Calculated properties

Calculations on half-Heusler MnPtBi with r2SCAN yield a crystal density of 11.71 g/cm³, an energy relative to the most stable decomposition products of 114 meV/atom, an atomization energy per atom of 4.12 eV/atom and a total density of states (TDOS) at EF of 0.30 per eV per atom.
Calculations on CsBiAlF7 (P3) with r2SCAN yield a crystal density of 4.63 g/cm³, an energy relative to the most stable decomposition products of 46 meV/atom and an atomization energy per atom of 4.46 eV/atom.
Calculations on S8I (P-1) with r2SCAN+rVV10 yield a crystal density of 2.47 g/cm³, an energy relative to the most stable decomposition products of 18 meV/atom and an atomization energy per atom of 2.88 eV/atom.
With r2SCAN, we obtain for Li11Fe2N7 (P1) a crystal density of 2.53 g/cm³, an energy relative to the most stable decomposition products of 6 meV/atom and an atomization energy per atom of 3.52 eV/atom.
Calculations on HgAu2SeS (P31) with r2SCAN+rVV10 yield a crystal density of 9.28 g/cm³ and an atomization energy per atom of 2.93 eV/atom.
Calculations on Li2GaAlO4 (R3m) with r2SCAN yield a crystal density of 4.26 g/cm³, an energy relative to the most stable decomposition products of 69 meV/atom and an atomization energy per atom of 5.14 eV/atom.
With r2SCAN, we obtain for MnGa2S4 (I-4) a crystal density of 3.50 g/cm³, an energy relative to the most stable decomposition products of -17 meV/atom and an atomization energy per atom of 3.88 eV/atom. Experimentally, MnGa2S4 (α, C2/c) has a density of 3.6 g/cm³ (X-ray density).
With PBE, we obtain for TaOsB (Pmma) a crystal density of 16.99 g/cm³, an atomization energy per atom of 8.14 eV/atom and a total density of states (TDOS) at EF of 0.43 per eV per atom.